Simulation summary

According to DFT (r2SCAN), AlTeS (space group P21/c) has an average nearest-neighbor distance at the 5-coordinate Al site of 2.457 Å.